Relaxed structures from a DFT study of interstitial N in Ge4Se3S (P-1)

They can include metastable forms and reference structures, such as a clean host or a free molecule. Learned potentials proposed many of the starting structures, and made any amorphous part.

A periodic cell (Ge32NS8Se24, charge -1), relaxed in DD-RSH-CAM:
65
Lattice="-11.7588 0.0165 -0.0215 3.5389 -2.9523 -10.8487 -3.7098 -11.5476 0.0072" pbc="T T T"
Ge -9.254 -10.22 -10.361
Ge -7.21 -7.857 -10.276
Ge -11.82 -13.294 -9.465
Ge -1.118 -7.692 -9.465
Ge -5.928 -13.35 -9.411
Ge 1.335 -4.784 -9.404
Ge -4.7 -4.651 -9.434
Ge -3.421 -10.622 -9.311
Se -9.602 -7.895 -9.335
Se -0.316 -10.813 -9.219
Se -1.201 -5.139 -9.213
Se -7.163 -4.936 -9.238
Se -2.552 -13.811 -9.125
Se -8.417 -13.668 -9.105
Se -3.61 -8.07 -9.143
Se -5.971 -10.88 -8.973
S -9.984 -5.139 -7.058
S -4.134 -5.118 -7.071
Se -6.545 -7.993 -6.975
Se -0.648 -7.969 -6.955
S -8.849 -10.887 -6.869
S -3.027 -10.931 -6.929
Ge -9.875 -7.561 -6.853
Se -1.791 -2.25 -6.934
Se -7.71 -2.087 -6.944
Ge -0.613 -10.551 -6.788
Ge -7.597 -4.663 -6.821
Ge -4.06 -7.518 -6.686
Ge -1.752 -4.788 -6.744
Ge -8.868 -13.279 -6.594
Ge -2.98 -13.339 -6.644
Ge -6.467 -10.521 -6.493
Ge -9.916 -10.024 -4.776
Ge -7.606 -7.148 -4.704
Ge -2.126 -6.95 -4.175
Ge -8.99 -1.133 -4.167
Ge -4.427 -9.684 -4.096
Ge -5.448 -3.942 -4.13
Ge 0.415 -3.879 -4.088
Ge -3.139 -1.115 -4.087
S -7.673 -9.475 -3.908
Se -11.307 -6.444 -3.924
Se -10.163 -12.414 -3.834
S -2.032 -9.303 -3.771
Se -5.272 -6.496 -3.836
S -8.994 -3.529 -3.772
Se -4.341 -12.215 -3.748
S -3.085 -3.523 -3.719
Se -10.723 -9.462 -1.765
Ge -10.503 -7.117 -1.765
Se -8.24 -6.471 -1.717
Se -4.942 -9.331 -1.581
Se -2.609 -6.381 -1.613
Se -6.001 -3.603 -1.6
Se -11.929 -3.428 -1.619
Se -9.431 -0.61 -1.628
Se -3.59 -0.648 -1.583
Ge -7.479 -9.642 -1.475
Ge -13.247 -9.637 -1.435
Ge -8.51 -3.951 -1.396
Ge -5.084 -6.82 -1.271
Ge -2.706 -3.819 -1.333
Ge -6.074 -1.056 -1.275
Ge -0.184 -0.925 -1.219
N -11.407 -6.367 -0.427

A periodic cell (Ge32NS8Se24, charge -3), relaxed in DD-RSH-CAM with forces of up to 0.22 eV/Å left:
65
Lattice="-11.7588 0.0165 -0.0215 3.5389 -2.9523 -10.8487 -3.7098 -11.5476 0.0072" pbc="T T T"
Ge -11.843 -13.322 -9.681
Ge -6.993 -7.72 -9.604
Ge 1.288 -4.605 -9.562
Ge -5.848 -13.474 -9.47
Ge -9.424 -10.588 -9.486
Ge -1.047 -7.587 -9.465
Ge -4.569 -4.795 -9.546
Se -7.084 -5.186 -9.379
Se -8.399 -13.815 -9.31
Se -5.864 -10.923 -9.275
Se -3.539 -8.063 -9.283
Se -9.483 -8.044 -9.287
Se -1.238 -5.015 -9.324
Se -2.52 -13.698 -9.215
Ge -3.282 -10.652 -9.228
Se -0.106 -10.891 -9.133
S -4.151 -5.17 -7.172
S -9.983 -5.069 -7.219
Se -7.566 -2.263 -7.24
S -8.814 -10.982 -7.128
Se -6.507 -8.034 -7.11
Se -0.703 -7.8 -7.022
Se -1.956 -2.17 -7.014
Ge -7.581 -4.738 -6.886
S -3.105 -10.795 -6.835
Ge -6.452 -10.596 -6.821
Ge -4.001 -7.564 -6.831
Ge -10.007 -7.45 -6.795
Ge -1.774 -4.658 -6.819
Ge -5.03 -1.863 -6.84
Ge -2.812 -13.076 -5.907
Ge -12.601 -10.718 -5.812
N -13.192 -12.254 -4.921
Ge -11.196 -4.171 -4.418
Ge -2.101 -6.86 -4.261
Ge -6.94 -12.667 -4.194
Ge -4.507 -9.653 -4.222
S -8.827 -4.212 -4.231
Ge -5.438 -3.961 -4.213
Ge -10.092 -9.738 -4.146
Ge -7.943 -6.947 -4.138
Se -11.336 -6.631 -3.897
S -3.071 -3.538 -3.862
Se -10.001 -12.238 -3.845
Se -4.449 -12.184 -3.817
S -2.107 -9.23 -3.817
Se -5.407 -6.482 -3.827
S -7.732 -9.435 -3.746
Ge -8.648 -1.547 -3.515
Ge -8.546 -3.867 -1.867
Se -11.749 -3.529 -1.861
Se -10.812 -9.353 -1.671
Se -4.852 -9.338 -1.679
Se -8.324 -6.52 -1.66
Se -2.466 -6.385 -1.715
Se -5.983 -3.61 -1.737
Se -3.496 -0.733 -1.64
Se -13.305 -11.868 -1.453
Ge -2.516 -3.851 -1.506
Ge -7.361 -9.737 -1.355
Ge -13.386 -9.386 -1.406
Ge -10.808 -6.845 -1.355
Ge -4.938 -6.805 -1.283
Ge -5.974 -1.093 -1.309
Ge -0.221 -1.038 -1.286
